Calculated properties

crystal	symmetry	case	method	remark	result
amorphous SrTiO3	-	reaction Ti-O + HCl → Ti-Cl + H-O of one molecule with one Ti-O bond, at one 1.78 Å bond picked for a low product, with the attacked Ti bonded to 4 O, and the leaving O to 1 Ti and 3 Sr at angles of 91°, 107° and 148° to the bond, in the product	r2SCAN+rVV10	a learned potential made the glass; other bonds change too; the molecule falls apart with no barrier; the attacked bond doesn't fully break	distance of the departing oxygen atom from the attacked titanium atom 1.94 Å; Ti···Cl separation of the attacked centre and the guest molecule's Cl 2.60 Å; distance between the attacking molecule's chlorine and the transferring hydrogen 2.53 Å; O···H distance (leaving atom to transferred atom) 0.98 Å
3C-SiC (space group F-43m) doped with 3.0×10²¹ cm⁻³ Be occupying 6.25% of the Si sites	-	neutral dopants in a periodic supercell, lattice constants fixed at the undoped r2SCAN values, -43m site symmetry, without SOC	TASK on r2SCAN geometries	not checked against measurements; another form is close in energy, and other methods may prefer it	Be contribution to the conduction band minimum 1.1 %; CBM exchange splitting ΔE<sub>ex</sub> (minority − majority) 0.002 eV
Ta<sub>72</sub>Ti<sub>18</sub>N<sub>10</sub> in the amorphous state	-	quenched from the melt	LDA on PBEsol geometries	a learned potential made the glass	density of states at the Fermi level 0.86 states/(eV atom)
TiN(100) (clean surface)	-	Cl atom (bonded to Ti of the surface) of the adsorbed product of the step SiCl3* → SiCl2* + Cl* (earlier: Si2Cl6 dissociates at its bond to SiCl3; SiCl3 = trichlorosilyl), areal coverage of 0.86 per square nanometer	PBEsol ΔSCF on r2SCAN+rVV10 geometries	its lab check passed, but had no case like this; the program warned about the relaxation's electronic state; the product may have lower forms	binding energy of the Cl 2p3/2 photoemission line (zero at the Fermi level, calibrated using one measured line) 197.86 eV
thermal ALD of Cu on Cu(111) with an Cu(hfac)(cod) half-cycle followed by a (CH3)2NNH2 half-cycle	-	doses: 10 Pa for 2 s then 100 Pa for 10 s, with 5 s purges, cod: 1,5-cyclooctadiene, hfac: hexafluoroacetylacetonate	a mean-field microkinetic model on r2SCAN+rVV10//rev-vdW-DF2 (worse than guessing on published processes)	this model missed its lab check; the precursor already loosens a ligand as it lands; the model has no sink for the precursor's carbon, so any that stays limits growth; self-limited growth, with solid C favoured; growth that counts as self-limited may still rise with the dose	net Cu GPC at 200 °C 0.28 atoms/nm²
hydroxylated monoclinic ZrO2(-111), with 4.5 bridging OH per nm²	-	reaction O-H* + SiH2Cl2 → O-SiH2Cl* + HCl (first ligand exchange), 1.33 nm² cell	ωB97M-V//r2SCAN+rVV10	not checked against measurements	adsorption energy before reaction (negative if bound) -1.90 eV; reaction energy ΔE, separated reactants → separated products -1.06 eV
F-covered α-cristobalite SiO<sub>2</sub>(101) (4.9 F atoms/nm²)	-	one impact of a neutral 50 eV Ar atom, normal incidence aimed 0.67 Å from F and 1.21 Å from Si, these being 0.9 Å above and 0.6 Å below the top respectively, slab at 0 K, at F<sub>max</sub> on the projectile	RPBE on r2SCAN geometries	not checked against measurements; one trajectory, not a mean	potential energy with respect to the substrate at rest and the projectile at infinite separation 16.46 eV
cubic RuSi	Pm-3m	under hydrostatic tension	DFT-r2SCAN	-	stiffness of the softest long-wavelength acoustic mode at 4% mean linear strain 27.3 GPa
surface obtained by adsorbing 3.1 HF per nm² on the bare (001) face of anatase TiO<sub>2</sub>	-	1.28 nm² surface cell	HSE06//r2SCAN+rVV10	a rebuilt layer, which a real surface needn't reach; the starting surface has a lower form	valence band maximum of the slab's upper half relative to vacuum -8.66 eV; conduction band edge of the slab's upper half on the absolute (vacuum) scale -4.79 eV
Sc in place of one Rh atom 0.2 Å below the Al/Rh-terminated RhAl(110) surface	-	-	BEEF-vdW on rescaled rev-vdW-DF2 geometries	the same calculation in rev-vdW-DF2 missed its lab check on pure metals	E<sub>f</sub>(Sc_Rh) with respect to solid Sc and Rh 0.94 eV; E<sub>segr</sub> from a like site at 4.3 Å depth to this site (negative if exothermic) -1.36 eV
zinc-blende BN	-	N-site O adjacent to the B vacancy (O<sub>N</sub>–V<sub>B</sub>), charge +1, spin 3/2, about C3v symmetry, nucleus: O with 3 B at 1.55 Å, part of the defect, 2.81 Å from the atom with the most spin	r2SCAN on HSE06 geometries	a state with opposed spins is lower; not HSE06's ground state; in a test radical the isotropic part was over 25% off the all-electron value	isotropic ¹⁷O hyperfine constant A<sub>iso</sub> -8.59 MHz; A<sub>dip</sub>(¹⁷O) (A∥ = A<sub>iso</sub> + 2A_dip) -3.57 MHz
amorphous In-Zn oxide (In:Zn = 2:1)	-	In atom (bonded to 6 O; 2.48 Å from the defect) at interstitial H (charge +1; as a hydroxyl; nearest metals Zn at 2.4 Å, In at 2.5 Å, In at 2.6 Å, In at 2.7 Å and Zn at 2.8 Å)	DFT-r2SCAN	such values missed their lab check, which had only other elements; a learned potential made the glass	¹¹⁵In quadrupolar coupling constant C_Q -264 MHz; quadrupolar asymmetry parameter η<sub>Q</sub> 0.13
the gas-phase dissociation MoO2H(iPr-amd) → MoO2H + iPr-amd	-	iPr-amd: N,N'-diisopropylacetamidinato	PBE0-D3(BJ)//ωB97X-D3(BJ)	not checked against measurements	BDE at 0 K 4.60 eV
F-43m phase of GaAs with Sb-for-As substitution at 6.25% of the As positions (doping level 1.4×10²¹ cm⁻³)	-	neutral dopants in a periodic supercell, undoped r2SCAN lattice parameters, without SOC	HSE06 on r2SCAN geometries	this method missed its lab check	calculated E<sub>g</sub>(doped) − E<sub>g</sub>(undoped), taken between host-like band edges 0.006 eV
isolated Au adatom on strained Pt(111) (in-plane ε<sub>xx</sub> = ε<sub>yy</sub> = −3%)	-	-	r2SCAN+rVV10	not checked against measurements; the adatom is partly embedded, or the surface buckles under it; probably depends on the cell's size; the program warned about an electronic state	adatom migration barrier for hopping in the most favorable direction 0.150 eV
F-43m phase of BAs with Si-for-As substitution at 3.12% of the As positions (doping level 1.1×10²¹ cm⁻³)	-	neutral dopants in a periodic supercell, undoped r2SCAN lattice parameters, without SOC	TASK on r2SCAN geometries	not checked against measurements	E<sub>VBM</sub> − E<sub>F</sub> of the pure host at equal hole concentration with a homogeneous compensating background charge 0.440 eV
H-terminated Si(001)-(2×1)	-	reaction GaCH3(g) + H* → GaH(CH3)* (insertion in a surface bond) at a surface Ge atom next to Ge, 2.36 nm² supercell	transition-state theory on r2SCAN+rVV10	not checked against measurements	log_10 r for barrier crossing from the gas phase (r in s⁻¹ per unoccupied site, p = 1 Torr, T = 400 °C) 2.2; log_10 r for barrier crossing from the gas phase (r in s⁻¹ per unoccupied site, p = 1 Torr, T = 600 °C) 2.3; log_10 r for barrier crossing from the gas phase (r in s⁻¹ per unoccupied site, p = 1 Torr, T = 800 °C) 2.5; log_10 r for barrier crossing from the gas phase (r in s⁻¹ per unoccupied site, p = 1 Torr, T = 1000 °C) 2.6; log10(k<sub>f</sub>/s⁻¹) at 400 °C starting from the adsorbed pre-reaction complex 7.3; log10(k<sub>f</sub>/s⁻¹) at 600 °C starting from the adsorbed pre-reaction complex 8.4
CaF2	Fm-3m	interstitial Pd, in the growth that favours it most, with chemical potentials relative to the elements of 0 eV for Pd	r2SCAN with HSE06 band edges	a lower state may be missing; an unsure finite-size correction; not checked against measurements	defect formation energy ΔH<sub>D</sub>,q (q = +4, E<sub>F</sub> = E<sub>V</sub>) -4.24 eV; defect formation energy ΔH<sub>D</sub>,q (q = +3, E<sub>F</sub> = E<sub>V</sub>) -4.58 eV; defect formation energy ΔH<sub>D</sub>,q (q = +2, E<sub>F</sub> = E<sub>V</sub>) -3.51 eV
bare rutile GeO2(110)	-	ordered monolayer of the phosphonic acid C6H7O3P (R-PO(OH)2 → RPO3H* + H*, R = phenyl, H* on a surface anion), 2.8 molecules per nm², 1 per cell	rev-vdW-DF2	this kind of calculation missed its lab check; sensitive to the slab's thickness	adlayer thickness from the outermost atom of the uncoated surface to that of the adsorbates, disregarding hydrogen 5.1 Å
bimolecular gas-phase exchange PtCl2(CO)2 + GeH4 → PtHCl(CO)2 + GeH3Cl	-	-	transition-state theory with Eckart tunneling on CCSD(T)//ωB97X-D3(BJ)	not checked against measurements; its basis overbinds saddles with such heavy atoms, so the barrier is probably too low	log10 rate constant (cm3 molecule-1 s-1, 100 °C, high-P limit) -27.5; log10 rate constant (cm3 molecule-1 s-1, 200 °C, high-P limit) -24.5; log10 rate constant (cm3 molecule-1 s-1, 300 °C, high-P limit) -22.6; log10 rate constant (cm3 molecule-1 s-1, 400 °C, high-P limit) -21.2
bare Al(111)	-	band of the Mo-O stretch of O bonded to Al and Mo (one mode per cell) at the reacting site after the step MoO2Cl2 → MoOCl2* + O*, 1.1 nm² cell	r2SCAN+rVV10	the product may have lower forms	average length of the bonds undergoing the stretching vibration 1.839 Å; axial component of the bond's Cartesian interatomic force constant 21.5 eV/Å²
hydroxylated monoclinic HfO<sub>2</sub>(001) slab carrying 7.6 bridging OH groups per square nanometer	-	band of the antisymmetric Hf-O stretch of O bonded to three Hf (mixed with the bend of OH bonded to two Hf; the highest in wavenumber of 3 such; one mode per cell) at the reacting site after the step O-H* + O-HfCl3* → (O)2HfCl2* + HCl (earlier: HfCl4 binds at O-H and loses Cl as HCl; one surface proton had also moved), cell area 1.1 nm²	r2SCAN+rVV10	such values missed their lab check in r2SCAN+rVV10; the product may have lower forms	ω<sub>harm</sub> 756 cm-1; harmonic wavenumber with deuterium substituted for hydrogen 749 cm-1
amorphous indium gallium zinc oxide with an atomic ratio of In:Ga:Zn = 1:3:6	-	H atom (of a hydroxyl; nearest O at 0.977 and 2.00 Å; its O has Ga at 1.89 Å (which has 4 O), Zn at 2.10 Å (5 O), Zn at 2.21 Å (4 O)) at interstitial H (charge +1; as a hydroxyl; nearest metals Zn at 2.3 Å, Ga at 2.5 Å, Ga at 2.6 Å, Zn at 2.7 Å and Ga at 3.1 Å)	LAK on r2SCAN geometries	such values missed their lab check, which had only other elements; a learned potential made the glass	nuclear quadrupole coupling constant C_Q of ²H 0.260 MHz; quadrupolar asymmetry parameter η<sub>Q</sub> 0.01
adsorbate-free β-Si<sub>3</sub>N<sub>4</sub>(0001)	-	Cl atom (in Cl4Si2; bonded to Si, and to Si of the surface; Cl-Si 2.22 Å, Cl-surface Si 2.33 Å) of reacted Si2Cl6 (split into Cl4Si2 (on N and Si) and 2 × Cl (on Si)), areal coverage of 0.67 per square nanometer	r2SCAN+rVV10	the surface is metastable, as it has a lower form; other products may be lower	z − z(top heavy atom of the adsorbate-free surface) 1.6 Å